At the rev-vdW-DF2 level, an ordered monolayer of the phosphonic acid C6H7O3P (R-PO(OH)2 → RPO3* + H2, R = phenyl) on clean Ni(111) (3.21 molecules/nm², 1 per cell) (remark: not checked against measurements; uncertain by about 0.2 μB) shows a spin moment change Δm_s of the FM slab on coating of 0.5 μB per molecule.